DFT results

When orthorhombic BrI (Cmcm, #63) is calculated with vdW-DF, the calculated bandgap is 1.0 eV.

We ran GGA-PBEsol on the neutral fluorine interstitial in orthorhombic Y₃ScO₆ (Cmc2₁, #36) (40 atoms per supercell) and found that its total magnetic moment per cell is 0.987 μ_B and its highest spin magnetic moment among all atomic sites is 0.141 μ_B.

When orthorhombic ordered PtGe₀.₅Sn₀.₅ (Pmmn, #59) is calculated with GGA-PBEsol, the formation enthalpy is -0.5 eV/atom.

We ran r2SCAN+D3(BJ)-ATM on a sheet of Sn2Se3Te (Pmn21) (1 layer) and found that its cleaving energy is 0.2 J/m².